{"compound": "O_Co in CoAl(110) (Al/Co-terminated, site depth 2.1 Å)", "system": "oxygen relaxes away from the ideal site", "method": "RPBE on rescaled rev-vdW-DF2 geometries", "remark": "the same calculation in rev-vdW-DF2 missed its lab check on pure metals; metastable, as the impurity lies over 1 eV lower away from the site", "substitution energy (O taken from gaseous H2O minus H2, Co returned to ferromagnetic solid Co) [eV]": 1.81, "segregation energy (from the like site 4.1 Å deep, negative if this site is favored) [eV]": -0.36}
{"compound": "the reaction CH3NH* → CH3* + NH* on Mo/N-terminated β-Mo2N(001)", "method": "optB88-vdW//rev-vdW-DF2", "remark": "the same calculation in rev-vdW-DF2 missed its lab check", "activation barrier from the adsorbed reactant [eV]": 1.56}
{"compound": "TiCl4 adsorbed on Ge(100)-(2×1), with one Cl on each dimer atom", "system": "coverage 0.78 per nm², intact", "method": "rev-vdW-DF2//r2SCAN+rVV10", "remark": "not checked against measurements", "adsorption energy (negative if bound) [eV]": -0.26}
{"compound": "HfO2-on-GaAs heterostructure with (110) substrate orientation", "system": "model's 10 Ga atoms bonded to three As and one O in the GaAs in a stack", "method": "PBEsol on HSE06 geometries", "remark": "atoms' shifts narrowly missed their lab check; one small model of the interface", "mean initial-state Ga 2p binding-energy shift (relative to the mean line inside the GaAs) [eV]": -0.08, "lowest initial-state Ga 2p binding-energy shift (relative to the mean line inside the GaAs) [eV]": -0.46, "highest initial-state Ga 2p binding-energy shift (relative to the mean line inside the GaAs) [eV]": 0.16}
{"compound": "AlN(10-10), with one NH2 on each top Al and one H on each top N", "system": "reaction N-H* + TiCl4 → N-TiCl3* + HCl (first ligand exchange), 0.93 nm² cell", "method": "rev-vdW-DF2//r2SCAN+rVV10", "remark": "not checked against measurements; other bonds change too", "reaction energy (from the separated reactants to the separated products) [eV]": -0.44, "reaction energy (from the separated reactants to the adsorbed products, before desorption) [eV]": -1.93, "desorption energy of the gaseous product [eV]": 1.49}
{"compound": "initially unmodified, bare monoclinic HfO2(-111) in which 5.3 O per square nanometre have each given way to 2 F", "system": "lateral cell area of 1.31 nm²", "method": "r2SCAN+rVV10", "remark": "from a provisional projection", "mean F-Hf ICOHP (added F bonded to 2 Hf) [eV]": -3.94, "mean F-Hf bond order ICOBI (added F bonded to 2 Hf)": 0.41}
{"compound": "[Zn(H2O)6]^2+ + NH3 <=> [Zn(NH3)(H2O)5]^2+ + H2O (aqueous)", "method": "ωB97M-V/C-PCM//B3LYP-D4 with no outer waters", "remark": "the same calculation in ωB97M-V/SMD missed its lab check", "log10 of the binding constant at 25 °C": 5.3}
{"compound": "gaseous FeOBr2⁺", "system": "sextet, rearranged, cation of: dibromooxoiron", "method": "ωB97X-D3(BJ)", "Hirshfeld charge on the Fe atom [e]": 0.73, "Hirshfeld charge on the O atom [e]": -0.19, "least positive Hirshfeld charge on one Br atom [e]": 0.08, "most positive Hirshfeld charge on one Br atom [e]": 0.38, "Hirshfeld spin population on the Fe atom": 4.00, "Hirshfeld spin population on the O atom": 0.35}
{"compound": "InGaZnO4 (amorphous, low density, 4.75 g/cm³)", "system": "In atom (bonded to 4 O; to 5 O without the defect; 2.43 Å from the defect) at an O vacancy (charge +2; the missing O was bonded to 3 In; nearest metals In at 2.4 Å, In at 2.6 Å, In at 2.9 Å, Zn at 3.1 Å and In at 4.0 Å)", "method": "r2SCAN", "remark": "not checked against measurements; a learned potential made the glass; without the cell's charged background, about 0.2 eV higher per unit of positive charge; with the core hole its sign may differ", "initial-state In 1s binding-energy shift (relative to its element's mean in the defect-free film) [eV]": 0.57, "initial-state In 1s binding-energy shift (relative to the same atom without the defect) [eV]": 0.83}
{"compound": "fluorinated monoclinic ZrO2(001) surface with 7.5 bridging F atoms per nm²", "method": "PBEsol ΔSCF on r2SCAN+rVV10 geometries", "remark": "its lab check passed, but had no case like this; its calibration, in a metal, may not carry over", "core-level Zr 3d5/2 binding energy (interior line, about 5 Å deep, from the vacuum level, calibrated to one measured line) [eV]": 187.36}
{"compound": "amorphous In-Ga-Zn-O (In:Ga:Zn = 2:1:1)", "system": "O atom (bonded to 1 In, 1 Ga and 1 Zn at 1.88 to 2.06 Å), non-defective cell, melt-quench realization 2", "method": "r2SCAN", "remark": "such values missed their lab check; a learned potential made the glass", "quadrupole coupling C_Q of ¹⁷O [MHz]": 3.66, "field-gradient asymmetry η": 0.43}
{"compound": "interstitial hydrogen near the interface between Si3N4 and Si(001)", "system": "0.5 Å into the Si from interface 1, bonded to 1 N at charge +1, bonded to 1 Si at charge -1", "method": "HISS", "remark": "one site in one model; its depth differs with its charge; the same calculation in HSE06 missed its lab check", "transition level above valence band of Si (+1/-1) [eV]": 1.13}